bare RuAl(110), surface Ru atom (bonded to 6 Al and 4 Ru, and to O and N of the adsorbate; 0.1 Å above the adsorbate-free surface's top heavy atom) beside intact adsorbed Co(CO)3(NO), coverage 1.00 per nm² | PBEsol ΔSCF on r²SCAN+rVV10 geometries (remark: its lab check passed, but had no case like this; its calibration, in a metal, may not carry over; at best metastable, as a reacted form is lower) | EB(Ru 3d5/2) (EF = 0, calibrated to one experimental line): 279.12 eV
uncovered (0001) face of ruthenium, surface Ru atom (bonded to 9 Ru, and to I of the adsorbate; level with the adsorbate-free surface's top heavy atom; one of 3 alike) beside reacted HI (split into I (on Ru) and H (on Ru)), surface coverage 0.99 nm⁻² | PBEsol ΔSCF on r²SCAN+rVV10 geometries (remark: its lab check passed, but had no case like this; other products may be lower) | EB(Ru 3d5/2) (EF = 0, calibrated to one experimental line): 279.73 eV | Ru 3d5/2 binding energy shift relative to the substrate peak: -0.26 eV